Calculated properties

cubic perovskite lanthanum aluminate ((110) in-plane biaxial strain of +3%, no out-of-plane cell relaxation) was studied in DFT (PBEsol), where its elastic strain energy equals 27.80 meV per atom and its mean biaxial stress (tension positive) equals 13.27 GPa.